Computed values

We ran HSEsol on ferroelectric LiNbO3 (#161) (remark: doubtful: it includes the strain energy of another functional's geometry) and found that its ΔE (vs. R-3c phase) is -31.04 meV atom⁻¹.
We ran MACE-MPA-0 (machine-learned potential) on Sc2O3 (#148) and found that its ΔE (vs. R-3c phase) is 53.68 meV atom⁻¹.